Computed values

Within DFT (r2SCAN), diffusion of interstitial chlorine in pentatitanium trisilicide (Ti5Si3) in P6_3/mcm, hexagonal (at the highest saddle for diffusion in three dimensions, Cl next to 6 Ti and 2 Si, host Si displaced off the lattice sites) is found to have a d_min(Cl-Ti) of 2.26 angstrom, a d_min(Cl-Si) of 2.39 angstrom, a distance from Cl to the nearest ideal Si lattice site (vacant) of 0.89 angstrom and a jump length λ of the chlorine atom of 3.68 angstrom.